Formula & Symmetry & System & Functional & Remark & Result \\
\hline
KSnBi & P6$_3$mc & - & PET-MAD-S 1.6 (machine-learned potential) & - & shear modulus (Hill average) 12.74 GPa; Young's modulus (Hill average) 31.47 GPa; elastic constant C11 38.13 GPa; elastic constant C12 13.26 GPa; elastic constant C13 11.37 GPa; elastic constant C33 31.31 GPa \\
CdBe$_2$HgTe$_4$ & I$\bar{4}$2m & - & mTASK & - & mean electron effective mass 0.27 m_e \\
MgZnSe2 & P4/mmm & - & SevenNet-0 (machine-learned potential) & - & lowest optical phonon at the zone centre (negative if imaginary) 18.52 cm⁻¹ \\
BaZrPbO$_5$ & C2/c & (100) plane strained biaxially by +1% & r2SCAN meta-GGA & - & mean electron effective mass 0.41 m_e \\
CdSc2O4 & P-42m & - & HSE06 hybrid DFT & - & volume 16.7 Å³/atom \\
CaYPTe & R3m & - & SG4 & - & lowest optical phonon at the zone centre (negative if imaginary) 114.4 cm⁻¹ \\
Cd$_4$Ga$_6$O$_{12}$S & I$\bar{4}$3m & - & SevenNet-l3i5+D3(BJ) (machine-learned potential) & without LO-TO splitting & highest zone-center phonon frequency 715 cm-1 \\
KMn$_2$Cl$_7$ & Cmmm & - & HSE06 hybrid DFT & not the ground state & formation energy -1.30 eV/atom \\
Ir3Pd5 & C2/c & - & PET-MAD-S 1.6 (machine-learned potential) & - & volume 14.6 Å³/atom \\
CaIr$_2$In$_2$ & P2$_1$/m & - & MACE-MPA-0 (machine-learned potential) & - & volume 22.6 Å³/atom \\
CdHgSi2P4 & I-4 & on the lattice of MgHgSi2P4 & HISS & - & calculated band gap 2.16 eV \\
AgNi$_4$Sn & F$\bar{4}$3m & - & DFT (PBEsol) & - & lowest optical phonon at the zone centre (negative if imaginary) 76.48 cm⁻¹ \\